Simulation summary

CdSiAs2(101) (I-42d) on an AgGaS2(101) (I-42d) substrate; r2SCAN+rVV10 (remark: this method missed its lab check); valence offset (film less substrate) 0.13 eV; conduction offset (film less substrate) -0.34 eV
CaMg2Bi2(0001) (P-3m1) on an AlGaAs2(001) (P-4m2) [zincblende (100)] substrate; r2SCAN+rVV10 with HSE06 band edges (remark: this method missed its lab check); valence offset (film less substrate) 0.88 eV
R-3m Bi2Te3(0001) on C2/c YNbO4(010); r2SCAN+rVV10 with HSE06 band edges; valence offset (film less substrate) 3.03 eV; conduction offset (film less substrate) -2.07 eV
Rb2P3(111) (Fmmm) on a GeTe(11-20) (R3m) substrate; r2SCAN+rVV10 with HSE06 band edges (remark: this method missed its lab check); valence offset (film less substrate) -0.16 eV
I-42d CdGeAs2(101) on I-42d AgInS2(101), fit 2; r2SCAN+rVV10 with dielectric-dependent hybrid r2SCAN band edges (remark: this method missed its lab check); valence offset (film less substrate) 0.64 eV; conduction offset (film less substrate) -0.66 eV
R-3m GeSb2Te4(0001) on Pbca ZnAs(001); r2SCAN+rVV10 with HSE06 band edges; valence offset (film less substrate) -0.05 eV; conduction offset (film less substrate) -0.83 eV
MgO(100) (Fm-3m) on a PtAs2(100) (Pa-3) substrate; r2SCAN+rVV10 with HSE06 band edges; valence offset (film less substrate) -1.15 eV; conduction offset (film less substrate) 4.91 eV
Pb2ZrTiO6(110) (I4mm) [perovskite (100)] on a Ge(100) (Fd-3m) substrate; r2SCAN+rVV10 with HSE06 band edges; valence offset (film less substrate) -2.80 eV; conduction offset (film less substrate) -0.36 eV
ZnGeN2(100) (Pna2_1) on a 6H SiC(0001)B substrate; r2SCAN+rVV10 with HSE06 band edges; valence offset (film less substrate) -0.08 eV; conduction offset (film less substrate) 0.27 eV
BaTiO3(210) (P4mm) on an AgGaTe2(110) (I-42d) substrate; r2SCAN+rVV10 with HSE06 band edges; valence offset (film less substrate) -2.32 eV; conduction offset (film less substrate) -0.09 eV
InGaAs2(001) (P-4m2) [zincblende (100)] on a ZnGeAs2(100) (I-42d) substrate, coincidence cell 3; r2SCAN+rVV10 with dielectric-dependent hybrid r2SCAN band edges (remark: not checked against measurements); valence offset (film less substrate) -0.05 eV; conduction offset (film less substrate) -0.44 eV
Bi2MoO6(110) (Pca2_1) on a MgH2(100) (P4_2/mnm) substrate; r2SCAN+rVV10 with HSE06 band edges; valence offset (film less substrate) -0.66 eV; conduction offset (film less substrate) -2.48 eV
Ge4As2Te7(0001) (R-3m) on a NdPO4(001) (P2_1/c) substrate; r2SCAN+rVV10 with HSE06 band edges (remark: 4f levels left out); valence offset (film less substrate) 3.84 eV; conduction offset (film less substrate) -3.56 eV
ZnSnAs2(100) (I-42d) on a CdSnAs2(100) (I-42d) substrate, coincidence cell 2; r2SCAN+rVV10 (remark: not checked against measurements); valence offset (film less substrate) 0.11 eV
Bi2Te3(0001) (R-3m) on a Cu3PSe4(010) (Pmn2_1) substrate; r2SCAN+rVV10 with HSE06 band edges; valence offset (film less substrate) 0.01 eV; conduction offset (film less substrate) -0.98 eV
AlInAs2(001) (P-4m2) [zincblende (100)] on a CdGeAs2(100) (I-42d) substrate, coincidence cell 4; r2SCAN+rVV10 (remark: not checked against measurements); valence offset (film less substrate) -0.23 eV
I4/mmm BaO2(001) on Fd-3m ZnGa2O4(100); r2SCAN+rVV10 with HSE06 band edges (remark: this method missed its lab check); valence offset (film less substrate) 1.31 eV; conduction offset (film less substrate) 0.75 eV
GaSe(0001) (P-6m2) on a BP(111)B (F-43m) substrate; r2SCAN+rVV10 with HSE06 band edges; valence offset (film less substrate) -0.08 eV; conduction offset (film less substrate) -0.25 eV
GaAs(100) (F-43m) on a ZnSnAs2(100) (I-42d) substrate, coincidence cell 3; r2SCAN+rVV10 with HSE06 band edges (remark: not checked against measurements); valence offset (film less substrate) -0.13 eV; conduction offset (film less substrate) 0.53 eV
CuI(100) (F-43m) on a ZnSnAs2(100) (I-42d) substrate, coincidence cell 3; r2SCAN+rVV10 (remark: not checked against measurements); valence offset (film less substrate) 0.50 eV; conduction offset (film less substrate) 1.76 eV
PbS(100) (Fm-3m) on a SiC2N4(100) (Pn-3m) substrate; r2SCAN+rVV10 with HSE06 band edges; valence offset (film less substrate) 3.24 eV; conduction offset (film less substrate) -2.02 eV
AlAs(100) (F-43m) on a ZnSnAs2(100) (I-42d) substrate, coincidence cell 3; r2SCAN+rVV10 with dielectric-dependent hybrid r2SCAN band edges (remark: not checked against measurements); valence offset (film less substrate) -0.83 eV; conduction offset (film less substrate) 0.78 eV
BaS(100) (Fm-3m) on a Bi2OS2(001) (P4/nmm) substrate; r2SCAN+rVV10 with HSE06 band edges; valence offset (film less substrate) 0.02 eV; conduction offset (film less substrate) 2.42 eV
BaTiO3(100) (Amm2) on a LiOH(001) (P4/nmm) substrate; r2SCAN+rVV10 with HSE06 band edges; valence offset (film less substrate) 0.77 eV; conduction offset (film less substrate) -1.90 eV